Simulation summary

[LAK] Ti12BCSi4 (space group P-62m) (remark: doubtful: it includes the strain energy of another functional's geometry): energy of mixing from Ti6BSi2 and Ti6CSi2 in the P-62m structure = -3.932 meV/atom